DFT results

Measurements on unstrained HgSe (F-43m) find a refractive index of 3.46 (at 589 nm). We ran TASK on cinnabar-type HgSe (+3.6% shear strain between [11-20] and [1-100]) and found that its absorption edge at α = 10 μm⁻¹ is 2.659 eV, its power reflection coefficient at 589 nm is 28.98 %, its refractive index at 589 nm is 3.329, its imaginary refractive index (589 nm) is 0.098, its refractive index at 193 nm is 1.082 and its imaginary refractive index (193 nm) is 1.399.
As measured, BiF3 (phase not stated) at ambient pressure has a refractive index of 1.74 (at 589 nm). When BiF3 [P63/mmc, #194] (at 5 GPa) is calculated with DFT-r2SCAN, the absorption edge at α = 10 μm⁻¹ is 6.035 eV, the power reflection coefficient at 589 nm is 10.16 %, the refractive index at 589 nm is 1.936, the imaginary refractive index (589 nm) is 0.000, the refractive index at 193 nm is 2.927 and the imaginary refractive index (193 nm) is 0.951.